Crystal, Space group, Case, Functional, Remark, Result
hexagonal SnPd2La2As, P-6m2, -, PET-OMAD-S (machine-learned potential), -, compression modulus 80 GPa
triclinic NbTaP4, P1, -, GAM, doubtful: it relaxed to a cell whose proportions differ from the given one's by over 8%, volume 15 Å^3/atom
trigonal PtSeS, P3m1, -, r2SCAN+D3(BJ), -, volume 20 Å^3/atom
tetragonal Rh2BaSb2, I4/mmm, -, PBEsol+SOC, -, calculated bandgap energy 0.0 eV
trigonal Al2NP, P3m1, +0.8% biaxial strain in the (11-20) plane, PET-OMat-S (machine-learned potential), -, elastic strain energy 1.460 meV per atom; mean in-plane stress σ_∥ (positive = tensile) 1.870 GPa
rhombohedral ZnMg4O5, R-3m, -, r2SCAN, -, CBM effective mass 0.40 m_e
MnP-type nickel monosilicide, -, +2% biaxial strain in the (100) plane, HSE03, doubtful, elastic strain energy 6.161 meV per atom
monoclinic Y2SrF8, C2/m, -, r2SCAN, -, shortest Sr–neighbor distance in the first coordination shell 2.531 Å; longest Sr–neighbour distance in the first coordination sphere 2.849 Å